formula	symmetry	functional	volume [Å³ per atom]
tetragonal Al7NiY2	No. 109	DFT (r2SCAN)	19